First-principles data

Calculations on Be4TeO3 (Amm2) with TM yield a formation energy from the elements of -1.55 eV atom⁻¹.

Calculations on Li4Ge4As3P (R3m) with DFT (PBEsol) yield a formation energy from the elements of -0.30 eV atom⁻¹.

With DFT (r2SCAN), we obtain for Hf4AsC2S (P-6m2) a formation energy from the elements of -1.33 eV atom⁻¹.

Calculations on LaYSc2Au4Si4 (C2/m) with DFT (PBEsol) yield a formation energy from the elements of -0.83 eV atom⁻¹.

With RPA@r2SCAN, we obtain for WCoCuAl (P4mm) (remark: doubtful: it includes the strain energy of another functional's geometry) a formation energy from the elements of 0.10 eV atom⁻¹.

With DFT (LDA), we obtain for SrCdZn2Sn intermetallic (Imm2) a formation energy from the elements of -0.31 eV atom⁻¹.

Calculations on NbV7Ru4 (Cm) with DFT (PBEsol) yield a formation energy from the elements of -0.27 eV atom⁻¹.

With MS0, we obtain for Sr2Au3Ga intermetallic (Pmm2) a formation energy from the elements of -0.77 eV atom⁻¹.

Calculations on ZrSn3S5Se3 (R3m) with optB88-vdW (remark: doubtful: it includes the strain energy of another functional's geometry) yield a formation energy from the elements of -0.69 eV atom⁻¹.

With DFT (r2SCAN), we obtain for potassium magnesium orthovanadate (Cmcm) a formation energy from the elements of -2.64 eV atom⁻¹.

Calculations on Ca4AuGa intermetallic (P4/mmm) with hybrid DFT (HSE06) yield a formation energy from the elements of -0.41 eV atom⁻¹.

With r2SCAN+D4, we obtain for the lithium magnesium hydride Li2MgH4 (I4/mmm) a formation energy from the elements of -0.29 eV atom⁻¹.